optPBE-vdW gives the IrNi₄(100) surface in I4/m, No. 87 (8.4 Å thick film) a work function of 5.09 eV.
PBEsol gives a neutral Pt vacancy (next to 4 Ni and 8 Pt) in Pt₄NiAu in P4/mmm, No. 123 (24 atoms/cell) a density of states within about 0.4 eV of the Fermi level of 1.261 states/eV per atom, a spin polarisation near the Fermi level of -12.21 %, a net spin moment of the cell of 3.549 μB and a largest spin moment on one atom of 0.552 μB.
HSE06 predicts that a neutral Sr vacancy in Sr₂Zn₄AlGe₃ in P-4m2, No. 115 (30-site supercell, all Δμ = 0 relative to the elemental phases) (remark: doubtful: it includes the strain energy of another functional's geometry) has a formation energy of 3.00 eV.
PBEsol gives the IrCoNi₂Al₄(100) surface in I4mm, No. 107 (10.0 Å thick film) a surface energy of 1.97 J/m².
vdW-DF-cx gives K on the Ba site in Ba₂Au₄Ga₃Sb in C222, No. 21 (1 out of 6) (remark: doubtful: it includes the strain energy of another functional's geometry) a substitution energy of 1.63 eV.
PBEsol+DMFT predicts that NiHfAs₂ in P4/nmm, No. 129 has a largest lasting moment of a d shell in the paramagnet of 0.054 μB, a largest instantaneous moment of a d shell of 0.945 μB and a mass enhancement of the quasiparticles of 1.107.
HISS gives Te on the Se site in Ba₂TiS₃Se in Immm, No. 71 (1 out of 5) a calculated widest gap near the Fermi level of 0.680 eV and a calculated gap between filled and empty levels of 0.680 eV.
r2SCAN+SOC gives the V₂MoB₄(100) surface in Immm, No. 71 (4.5 Å thick film) (remark: doubtful: it includes the strain energy of another functional's geometry) a surface energy of 3.52 J/m².
LDA predicts that the Sr₂MgSb₂(110) surface in Cmc2₁, No. 36 (9.2 Å thick film) has an electron affinity of 2.61 eV.
rev-vdW-DF2 predicts that Mo on the Pd site (site 2 of 2) in Pd₂Al in Pnma, No. 62 (Mo doping level: 12.5%) has a density of states within about 0.4 eV of the Fermi level of 0.555 states/eV per atom.
r2SCAN predicts that the (100) surface of SrCu2Si2 in I4/mmm (6.2 Å film) (remark: doubtful) has a density of states within about 0.2 eV of the Fermi level of 0.428 states/eV per atom.
HSE06 gives Cl on the Te site (next to 3 In) in AgIn₂Te₃I in Cm, No. 8 (Cl doping level: 8.33%) a calculated widest gap near the Fermi level of 0.703 eV and a calculated gap between filled and empty levels of 0.000 eV.
r2SCAN+rVV10 predicts that Pd on the Ni site (3-fold site) in Ti₄NbNi₃Ge₄ in Pm, No. 6 (1 out of 6) has a density of states within about 0.4 eV of the Fermi level of 0.654 states/eV per atom.
HSE06 gives a (110) slab of CaMoO₄ (calcium molybdenum oxide) in I4₁/amd, No. 141 (7.8 Å thick film) a mean distance to the nearest neighbour of 1.850 Å, a distance between the film's outermost nuclei of 7.205 Å and a shortest distance between two atoms of 1.746 Å.
PET-MAD-S 1.6 (machine-learned potential) gives MgCuAgI₄ in I-4, No. 82 a formation energy of -0.78 eV per atom.
r2SCAN predicts that Zn on the In site (site 2 of 3) in InGaN₂ in Pm, No. 6 (1 out of 6) has a substitution energy of 1.22 eV.